SiI3* → SiI2* + I* on Ni/Si-terminated NiSi(111) by rev-vdW-DF2 -> Si-I distance in the transition state (breaking bond) 3.20 Å, magnitude of the transition state's imaginary frequency (rigid slab) 48 cm-1, net Bader charge on the adsorbate in the transition state -0.23 e, zero-point correction to the forward barrier -0.01 eV
gaseous Sb(NMe2)2, name: bis(dimethylamido)antimony by binary-encounter-Bethe (BEB) theory on Hartree-Fock orbitals with an ωB97M-V threshold (remark: not checked against measurements) -> peak total electron-impact ionization cross section 20.1 Å², electron energy at the peak of the ionization cross section 70 eV
clean monoclinic HfO2(001) surface, surface Hf atom (bonded to 5 O, and to O of the adsorbate; 0.9 Å below the adsorbate-free surface's top heavy atom; one of 2 alike) beside reacted EtOH (split into C2H5O (on Hf) and H (on O)), θ = 0.95 nm⁻² by r²SCAN ΔSCF on r²SCAN+rVV10 geometries (remark: its lab check passed, but had no case like this; the surface is metastable, as it has a lower form; other products may be lower; less sure for a transition metal in a compound) -> core-level Hf 4f7/2 binding-energy shift (relative to the substrate's own line) 0.04 eV, initial-state part of the Hf 4f7/2 shift (relative to the substrate's own line) -0.10 eV, final-state (screening) part of the Hf 4f7/2 shift (relative to the substrate's own line) 0.14 eV
oxidative addition Pt(CH3)2(g) + H2O(g) → PtH(CH3)2(OH)(g) by transition-state theory with Eckart tunneling on ωB97M-V//ωB97X-D3(BJ) (remark: this method missed its lab check on rates; may be far slower at low pressure) -> log10 of the reaction probability per collision (100 °C, high-pressure limit) -14.7, log10 of the reaction probability per collision (200 °C, high-pressure limit) -12.4, log10 of the reaction probability per collision (300 °C, high-pressure limit) -10.9, log10 of the reaction probability per collision (400 °C, high-pressure limit) -9.8
trigonally bonded (sp²) a-BN, one HF molecule by rev-vdW-DF2 on r²SCAN+rVV10 geometries (remark: not checked against measurements; the glass is a bond-switching model; for the intact gas, which may also react with the glass) -> solution energy at the lowest site (from the free gas, negative if bound, median over 5 cells) -0.60 eV
bare RuAl(110) surface, removal of one surface atom as Ru(g), 1.00 nm² supercell by RPBE//r²SCAN+rVV10 (remark: not checked against measurements; an upper bound; r2SCAN+rVV10's magnetism here may be an artefact) -> removal energy (at the easiest site found, with any ligands taken from the surface) 6.73 eV
Sr3Tl5 intermetallic (Cmcm, #63), r²SCAN geometry, b < a < c setting by LAK -> ballistic conductance per area (across the (001) plane) 0.275 ×10¹⁵ S/m², ballistic conductance per area (across the (100) plane) 0.221 ×10¹⁵ S/m², ballistic conductance per area (across the (010) plane) 0.218 ×10¹⁵ S/m², ballistic conductance per area (across the (110) plane) 0.233 ×10¹⁵ S/m², ballistic conductance per area (across the (101) plane) 0.249 ×10¹⁵ S/m², ballistic conductance per area (across the (011) plane) 0.253 ×10¹⁵ S/m²
amorphous multicomponent oxide with In, Ga and Zn cations in a mole ratio of 3:2:1, O atom (bonded to 1 In and 2 Ga; 3.60 Å from the defect) at an O vacancy (charge +2; the missing O was bonded to 2 In and 1 Ga; nearest metals In at 2.0 Å, In at 2.4 Å, Ga at 2.6 Å, Ga at 3.0 Å and Ga at 3.4 Å) by r²SCAN (remark: not checked against measurements; a learned potential made the glass; without the cell's charged background, about 0.2 eV higher per unit of positive charge; with the core hole its sign may differ) -> initial-state O 1s binding-energy shift (relative to its element's mean in the defect-free film) 0.85 eV, initial-state O 1s binding-energy shift (relative to the same atom without the defect) -0.09 eV